DFT results

crystal  symmetry  functional  theoretical band gap [eV]
Li12Na2KRbSi4O16  I4/m  HSE06 hybrid DFT  6.7
Ra2CeS4  Pbam  r²SCAN+rVV10  1.4
VRb4Te4  P4_2/nmc  HSE06 hybrid DFT  1.6
CaRh4B4  P42/n  r2SCAN meta-GGA  0.0
AlTa4C2S  P-6m2  r2SCAN meta-GGA  0.0
calcium hexafluoroplumbate  Fm-3m  HSE06 hybrid DFT  6.0
Zn4Cu4Hf  I4/mmm  r2SCAN meta-GGA  0.0
rubidium tetrabromozincate  P2_1/c  HSE06 hybrid DFT  5.1
Mg23La6C  Fm-3m  r2SCAN meta-GGA  0.0
PaMnAgS4  Imma  HSE06 hybrid DFT  1.9
ZnMg3Ca2  P6_3/mmc  r2SCAN meta-GGA  0.0
PtTe2Br  C2/m  HSE06 hybrid DFT  0.2